First-principles data

Crystal  Symmetry  Method  Result  expt.
tetragonal MgAl2GeN4  I-42m  r2SCAN  conduction-band density of states effective mass 0.34 mₑ; hole DOS mass 6.29 mₑ; smallest vertical gap to the next band up among states near the conduction band edge 0.12 eV; smallest principal value of the conduction-band effective mass tensor 0.29 mₑ; maximum directional electron effective mass 0.50 mₑ; absolute CBM offset between spin channels 0.00 eV  -
Ti3GeO8  Immm  a calculation of effective masses (r²SCAN on HSE06's structure, without spin-orbit coupling)  conduction-band density of states effective mass 1.39 mₑ; hole DOS mass 1.94 mₑ; average hole effective mass 1.87 mₑ; smallest vertical gap to the next band up among states near the conduction band edge 0.46 eV; smallest principal value of the conduction-band effective mass tensor 0.72 mₑ; maximum directional electron effective mass 5.47 mₑ  -
gamma-In2Se3  -  r²SCAN+rVV10  conduction-band density of states effective mass 0.15 mₑ; hole DOS mass 2.11 mₑ; smallest vertical gap to the next band up among states near the conduction band edge 0.51 eV; smallest principal value of the conduction-band effective mass tensor 0.15 mₑ; maximum directional electron effective mass 0.18 mₑ; absolute CBM offset between spin channels 0.00 eV  In2Se3 (phase not stated): electron mass = 0.24 m_e
InAl2N3  Cmc21  a calculation of effective masses (r²SCAN on HSE06's structure, without spin-orbit coupling)  conduction-band density of states effective mass 0.28 mₑ; hole DOS mass 2.00 mₑ; average hole effective mass 1.57 mₑ; smallest vertical gap to the next band up among states near the conduction band edge 2.33 eV; smallest principal value of the conduction-band effective mass tensor 0.28 mₑ; maximum directional electron effective mass 0.29 mₑ  -